Computed values

Q: What does RPBE give for the neutral Sc$_\text{Ta}$ defect in hexagonal ScTaC$_2$ [P6$_3$/mmc] (32-atom simulation cell, with respect to the elemental phases) (remark: doubtful: it includes the strain energy of another functional's geometry)?
A: The formation energy is 1.40 eV.

Q: What does SCAN give for the neutral S$_\text{i}$ defect in hexagonal ordered AlSe$_{0.5}$S$_{0.5}$ [P$\bar{6}$m2] (+1.5% biaxial strain in the (0001) plane of the ordered structure, 32-atom supercell, referenced to the pure elements) (remark: doubtful: it includes the strain energy of another functional's geometry)?
A: The formation energy is -0.89 eV.

Q: What does MACE-MPA-0+D3(BJ) (machine-learned potential) give for a neutral Se-on-S antisite (site 1 of 3) in Ga8Se5S3 [P3m1] (48-atom cell, from the pure elements)?
A: The formation energy is 0.18 eV.

Task: estimate the DFT (PBE) result for a neutral O vacancy (site 2 of 4) in HfZrTi2O8 [P2] (24-atom cell, from the pure elements) (remark: doubtful: it includes the strain energy of another functional's geometry).
Answer: formation energy 5.65 eV